DFT-r2SCAN gives Sn on the Ni site at the (011) twin boundary in MnP-type NiSi (solute on the Ni site 2.7 Å away from the interface plane, boundary area of 0.66 nm² per solute atom) (remark: not checked against measurements) a segregation energy from a substitutional site in bulk NiSi (negative if bound) of -0.22 eV.
r2SCAN+rVV10 predicts that Al substituting for Ni at the coincidence interface of Pnma NiSi(010) with two sheets of graphene (solute on the most open Ni site, 1.13 nm² per solute atom, 4:21 surface-cell match, 12.6° rotation, graphene strain 2.4% and 1%) (remark: not checked against measurements; an idealized interface, with no sites tried inside the graphene) has a segregation energy from a substitutional site in bulk NiSi (negative if bound) of -1.83 eV.